formula	symmetry	functional	result
FeAs$_4$	C2/m, no. 12	DFT (r2SCAN)	optical dielectric constant 21.1; ε$_{ionic}$ 4.47; index of refraction 4.59; Δn 0.374; optical reflectivity at photon energies below E$_g$ 0.412; α$_e$ 18.8 Å³ per formula unit
Ca$_2$InVO$_6$	P2$_1$/c, no. 14	DFT (r2SCAN)	optical dielectric constant 5.58; ε$_{ionic}$ 44.8; index of refraction 2.36; Δn 0.051; optical reflectivity at photon energies below E$_g$ 0.164; α$_e$ 16.9 Å³ per formula unit
Ca$_2$MgAs$_2$	Cmc2$_1$, no. 36	hybrid DFT (HSE06)	optical dielectric constant 7.67; index of refraction 2.77; Δn 0.014; optical reflectivity at photon energies below E$_g$ 0.220; α$_e$ 20.6 Å³ per formula unit
Rb3CuO2	P21/c	hybrid DFT (HSE06)	optical dielectric constant 2.98; index of refraction 1.73; Δn 0.014; optical reflectivity at photon energies below E$_g$ 0.071; α$_e$ 13.5 Å³ per formula unit
Hf7ZrO16	I-4m2	DFT (r2SCAN)	optical dielectric constant 4.77; ε$_{ionic}$ 99.8; index of refraction 2.18; Δn 0.111; optical reflectivity at photon energies below E$_g$ 0.138; α$_e$ 35.5 Å³ per formula unit
BaAg2GeSeS3	Cm	hybrid DFT (HSE06)	optical dielectric constant 5.92; index of refraction 2.43; Δn 0.221; optical reflectivity at photon energies below E$_g$ 0.174; α$_e$ 28.4 Å³ per formula unit
Ca2NI	P63/mmc	hybrid DFT (HSE06)	optical dielectric constant 4.97; index of refraction 2.23; Δn 0.019; optical reflectivity at photon energies below E$_g$ 0.145; α$_e$ 12.4 Å³ per formula unit
Cs$_3$Ho$_2$Br$_9$	R$\bar{3}$c, no. 167	hybrid DFT (HSE06)	optical dielectric constant 3.08; index of refraction 1.75; Δn 0.003; optical reflectivity at photon energies below E$_g$ 0.075; α$_e$ 48.9 Å³ per formula unit
NaGdMgWO$_6$	P2$_1$, no. 4	hybrid DFT (HSE06)	optical dielectric constant 3.82; index of refraction 1.96; Δn 0.060; optical reflectivity at photon energies below E$_g$ 0.104; α$_e$ 13.4 Å³ per formula unit
AgMgGaSe3	Cm	r2SCAN and r2SCAN+rVV10	optical dielectric constant 6.31; ε$_{ionic}$ 2.62; index of refraction 2.51; Δn 0.061; optical reflectivity at photon energies below E$_g$ 0.185; α$_e$ 22.9 Å³ per formula unit
BiAl(BO3)2	C2	DFT (r2SCAN)	optical dielectric constant 2.97; ε$_{ionic}$ 3.91; index of refraction 1.72; Δn 0.146; optical reflectivity at photon energies below E$_g$ 0.071; α$_e$ 12.8 Å³ per formula unit
CaCo$_3$(CO$_3$)$_4$	P1, no. 1	r2SCAN+U and HSE06	optical dielectric constant 3.03; ε$_{ionic}$ 6.28; index of refraction 1.74; Δn 0.204; optical reflectivity at photon energies below E$_g$ 0.073; α$_e$ 19.9 Å³ per formula unit